DFT results

1. ordered LaSi0.125Ge0.875 (Cm): vdW-DF-C09 (remark: doubtful: it includes the strain energy of another functional's geometry) formation energy -0.85 eV/atom
2. Ni2CaP4 (Fddd): SevenNet-l3i5 (machine-learned potential) formation energy -0.66 eV/atom
3. Au3RhNi2Ag6 (Cmmm): HSE06 formation energy 0.17 eV/atom
4. magnesium orthovanadate (Cmce): r2SCAN formation energy -2.84 eV/atom
5. Co6Ru (R-3): HSE06 (remark: doubtful: it includes the strain energy of another functional's geometry) formation energy -0.10 eV/atom
6. α-CaAlF5 (C2/c): r2SCAN formation energy -4.05 eV/atom
7. ordered Zr0.5Ti1.5CoNiGe2 (Pm): PBEsol formation energy -0.73 eV/atom
8. Au3CuPd (Cm): LDA (remark: doubtful: it includes the strain energy of another functional's geometry) formation energy -0.04 eV/atom
9. Ag3SbO4 (P4122): HSE06 (remark: doubtful: two programs disagree under PBEsol) formation energy -0.64 eV/atom
10. InAg6Sb (I4/mmm): MS-PBEl formation energy 0.00 eV/atom
11. Al2PN (Cm): PET-MAD-S 1.6 (machine-learned potential) formation energy -0.98 eV/atom
12. MoNb2Se4Te2 (P3m1): r2SCAN+rVV10 (remark: doubtful: it includes the strain energy of another functional's geometry) formation energy -0.73 eV/atom
13. Sb2S3 (P21/m), sheet, 1 layer: SevenNet-l3i5+D3(BJ) (machine-learned potential) formation energy -0.20 eV/atom
14. Ga4Al3P3Sb4 (R3m): r2SCAN formation energy -0.31 eV/atom
15. tetragonal red lead: r2SCAN formation energy -1.17 eV/atom [measured: formation enthalpy = -176 kcal/mol, or -1.09 eV/atom (298 K)]
16. Cu2Pt (I41/amd): PET-OMat-S (machine-learned potential) formation energy -0.14 eV/atom
17. AgScTe2O8 (Cmmm): MACE-MPA-0+D3(BJ) (machine-learned potential) formation energy -1.52 eV/atom
18. ZrHf2C2N (P3m1): HSE06 (remark: doubtful: it includes the strain energy of another functional's geometry) formation energy -1.37 eV/atom
19. Ga2InPtLa (P4/nmm): OFR2 (remark: doubtful: it includes the strain energy of another functional's geometry) formation energy -0.83 eV/atom
20. Sn2Ir2Ba (P4/nmm): PBEsol formation energy -0.42 eV/atom
21. AlAuV4C2 (P-6m2): r2SCAN+SOC (remark: doubtful: it includes the strain energy of another functional's geometry) formation energy -0.55 eV/atom
22. Ni9PtCo2Fe4 (Pmmm): PBEsol formation energy -0.08 eV/atom
23. TaW2Mo2 (R-3m): LDA (remark: doubtful: it includes the strain energy of another functional's geometry) formation energy -0.06 eV/atom
24. V3Se4 (C2/m): HSE06 (remark: not the ground state; doubtful: it includes the strain energy of another functional's geometry) formation energy -1.03 eV/atom
25. VCo2Ni (R-3m): PBEsol formation energy -0.25 eV/atom
26. NbW2TiSe8 (P-6m2): optPBE-vdW formation energy -0.72 eV/atom
27. MgSc2Sn2 (P4/mbm): PET-MAD-S 1.6 (machine-learned potential) formation energy -0.55 eV/atom
28. ordered Ba0.2Ca0.8Te0.4Se0.6 (Cm): r2SCAN formation energy -2.13 eV/atom
29. Sc3Cu (Pnma): PBEsol formation energy -0.14 eV/atom
30. ordered CdS0.2Se0.2Te0.6 (R3m): r2SCAN formation energy -0.61 eV/atom
31. Zn11CaBa2 (Immm): r2SCAN formation energy -0.20 eV/atom
32. Cu2Pd5NiMn4 (I4/mmm): PBEsol formation energy -0.10 eV/atom